Crystal	Space group	System	Functional	Remark	WF [eV]
TiMnSb	Pnma	(100) surface plane, d_slab = 13.4 Å	PBEsol	doubtful	3.56
IrPt2	P-3m1	(10-10) surface, 16.7 Å film	LDA	-	5.80
Co₄Pt₅Cu	P4/mmm	(101) surface plane, d_slab = 10.6 Å	r2SCAN	-	4.78
PdSbF₆	Fm-3m	(001) surface plane, d_slab = 8.3 Å	HSE06	-	6.60
La₂Al₂Se	-	slab cut parallel to the (11-20) plane, film thickness ~9 Å, plane indexed on the ordered lattice	HSE06	doubtful: this k-mesh is coarse for a metal	3.54
Sc6PAs5	C2/m	(010) surface, 5.7 Å film	PBEsol	-	4.29
Hf3Zr2Se10	-	neutral Se vacancy (site 3 of 5) in a sheet, 30-atom cell	HSE06	doubtful	4.69
HfAuCuIn	F-43m	(110) surface plane, d_slab = 9.2 Å	WC	-	4.56
Sc₃Au₂Ga₄	C2/m	(001) surface plane, d_slab = 14.6 Å	r2SCAN	-	4.14
Ta2NbAsP2	Amm2	(010) surface, 14.9 Å film	HSE06	-	4.24
PtAgCu₂	I4/mmm	(100) surface plane, d_slab = 6.0 Å	PBEsol	-	5.01
Ni₃In₂	P6₃/mmc	(10-10) surface plane, d_slab = 9.0 Å	r2SCAN+rVV10	-	4.37
SrY₄In₅	P4/mmm	(110) surface plane, d_slab = 10.6 Å	r2SCAN+SOC	-	3.48
Y3CuAl5	P-62m	(10-10) surface, 6.0 Å film	vdW-DF3-opt1	-	3.51
MgPd₃Au₃	P6₃/m	(10-10) surface plane, d_slab = 12.8 Å	vdW-DF3-opt2	-	5.08
Fe₃Ni	R-3m	(0001) surface plane, d_slab = 4.0 Å	LDA	-	3.89
YNi₄GaAl₂	R-3m	(10-10) surface plane, d_slab = 3.5 Å	PBEsol	-	3.67
CoNi₃Cu₂	-	slab cut parallel to the (0001) plane, around 12 Å in thickness	r2SCAN	-	5.17
SrRuRhP₂	I-4m2	(100) surface plane, d_slab = 7.9 Å	HSE03	-	4.21
FePt2Zn	P4/mmm	(110) surface, 9.8 Å film	LDA	-	5.22
TaFeB	P-62m	(10-10) surface plane, d_slab = 10.2 Å	PBEsol	-	3.93
MgCu₄P₂	-	slab cut parallel to the (001) plane, ~9 Å thick, indexed on the ordered crystal's axes, outermost Mg replaced by Hg	vdW-DF2	-	5.04
AuNiSb	F-43m	(110) surface plane, d_slab = 4.2 Å	MS-B86bl	-	4.57
AlGeTe3	-	neutral Ge vacancy in a sheet, 40-atom cell	PBEsol	-	5.35